According to PBEsol, with independent particles, HfCuSi (#62) (gap: HSE06) has a thickness for OD 3 at 193 nm of 43 nm, a n_film(193 nm) of 1.87 and a thin-film extinction coefficient (k) at λ = 193 nm of 2.45.

According to r2SCAN, with independent particles, Bi3Rh3O11 (Pn-3) (gap: HSE06) has a thickness for OD 3 at 193 nm of 58 nm, a n_film(193 nm) of 2.01 and a thin-film extinction coefficient (k) at λ = 193 nm of 1.82.

According to r2SCAN, with independent particles, Co4PtGa5 (#166) (gap: HSE06) has a thickness for OD 3 at 193 nm of 40 nm, a n_film(193 nm) of 2.44 and a thin-film extinction coefficient (k) at λ = 193 nm of 2.57.

At the r2SCAN, with independent particles level, Ta5Sn2Ge (#140) (gap: HSE06) shows a thickness for OD 3 at 193 nm of 48 nm, a n_film(193 nm) of 2.30 and a thin-film extinction coefficient (k) at λ = 193 nm of 2.18.

At the r2SCAN with the gap of HSE06, with independent particles level, NiO2 (#12) (gap: HSE06) shows a thickness for OD 3 at 193 nm of 51 nm, a n_film(193 nm) of 1.35 and a thin-film extinction coefficient (k) at λ = 193 nm of 2.15.

According to r2SCAN with the gap of HSE06, with independent particles, Zr5Ta2Nb5O5N15 (#8) (gap: HSE06) has a thickness for OD 3 at 193 nm of 68 nm, a n_film(193 nm) of 2.18 and a thin-film extinction coefficient (k) at λ = 193 nm of 1.55.

At the r2SCAN, with independent particles level, LaIr2B2 (#70) (gap: HSE06) shows a thickness for OD 3 at 193 nm of 58 nm, a n_film(193 nm) of 2.19 and a thin-film extinction coefficient (k) at λ = 193 nm of 1.81.

According to r2SCAN, with independent particles, W2ReC3 (#190) (gap: HSE06) has a thickness for OD 3 at 193 nm of 46 nm, a n_film(193 nm) of 2.62 and a thin-film extinction coefficient (k) at λ = 193 nm of 2.20.

According to r2SCAN with the gap of HSE06, with independent particles, ScHf2Ir2PtBiSb2 (#44) (gap: HSE06) has a thickness for OD 3 at 193 nm of 40 nm, a n_film(193 nm) of 2.27 and a thin-film extinction coefficient (k) at λ = 193 nm of 2.61.

At the r2SCAN with the gap of HSE06, with independent particles level, Sr5Ca4MgTe10 (R-3m) (gap: HSE06) shows a thickness for OD 3 at 193 nm of 52 nm, a n_film(193 nm) of 2.02 and a thin-film extinction coefficient (k) at λ = 193 nm of 2.04.

According to r2SCAN+rVV10 with the gap of HSE06, with independent particles, Pt2ThSe4 (#88) (gap: HSE06) has a thickness for OD 3 at 193 nm of 51 nm, a n_film(193 nm) of 2.30 and a thin-film extinction coefficient (k) at λ = 193 nm of 2.05.

According to r2SCAN+rVV10, with independent particles, Ta5Se8 (#194) (gap: HSE06) has a thickness for OD 3 at 193 nm of 49 nm, a n_film(193 nm) of 2.29 and a thin-film extinction coefficient (k) at λ = 193 nm of 2.13.

According to r2SCAN, with independent particles, Ta3NbMo2C2N4 (P3m1) (gap: HSE06) has a thickness for OD 3 at 193 nm of 43 nm, a n_film(193 nm) of 2.55 and a thin-film extinction coefficient (k) at λ = 193 nm of 2.39.

At the PBEsol, with independent particles level, Bi4Ta6Nb12O13 (#123) (gap: HSE06) shows a thickness for OD 3 at 193 nm of 51 nm, a n_film(193 nm) of 1.47 and a thin-film extinction coefficient (k) at λ = 193 nm of 2.15.

According to r2SCAN, with independent particles, Pb2LaCu3O7 (Pmmm) (gap: HSE06) has a thickness for OD 3 at 193 nm of 74 nm, a n_film(193 nm) of 1.92 and a thin-film extinction coefficient (k) at λ = 193 nm of 1.43.

According to PBEsol, with independent particles, W4FeB4 (#12) (gap: HSE06) has a thickness for OD 3 at 193 nm of 43 nm, a n_film(193 nm) of 2.15 and a thin-film extinction coefficient (k) at λ = 193 nm of 2.44.